Simulation summary

## SrCa2Zn2Ga2 [R-3m]
DFT-PBEsol results
formation enthalpy: -0.36 eV/atom

## RbAgAsCl6 [C2]
DFT-PBEsol results
formation enthalpy: -0.90 eV/atom